Calculated properties

Formula  Symmetry  Case  Functional  Result
NaYC₂O₆  #5  +1.6% uniaxial strain along [100], other dimensions held  PBE  mean distance to the nearest neighbour 1.511 Å; shortest distance from Na to its first shell of neighbours 2.395 Å; longest distance from Na to its first shell of neighbours 2.645 Å
WMoGe₂Si₂  #12  +1.5% biaxial strain in the (010) plane, other dimensions held  PBEsol  mean distance to the nearest neighbour 2.655 Å; shortest distance from Mo to its first shell of neighbours 2.684 Å; longest distance from Mo to its first shell of neighbours 2.723 Å
Ga₃PSb₂  #44  -3.6% biaxial strain in the (010) plane, other dimensions held  r2SCAN  mean distance to the nearest neighbour 2.406 Å; shortest distance from Ga to its first shell of neighbours 2.320 Å; longest distance from Ga to its first shell of neighbours 2.605 Å
HfTiV2O8  Cmm2  +2% biaxial strain in the (010) plane, other dimensions held  r2SCAN  mean distance to the nearest neighbour 1.909 Å; shortest distance from V to its first shell of neighbours 1.798 Å; longest distance from V to its first shell of neighbours 2.108 Å
Li₂La₂PbSi₂  #36  on the lattice of Li2La2Si2Ge  PBEsol  mean distance to the nearest neighbour 2.665 Å; mean distance from the Pb site to its 3 nearest neighbours 2.601 Å
GaInO3  R-3c  on the lattice of ScInO3  PBE  mean distance to the nearest neighbour 2.105 Å; mean distance from the Ga site to its 6 nearest neighbours 2.103 Å
ZrS₂ (zirconium disulphide)  -  2D sheet, on the lattice of PtS2  PBE  mean distance to the nearest neighbour 2.549 Å; height between the outermost atoms 2.993 Å; mean distance from the Zr site to its 6 nearest neighbours 2.549 Å
RuIrCo  Imm2  -2.4% uniaxial strain along [001], other dimensions held  PBE  mean distance to the nearest neighbour 2.556 Å; shortest distance from Co to its first shell of neighbours 2.570 Å; longest distance from Co to its first shell of neighbours 2.676 Å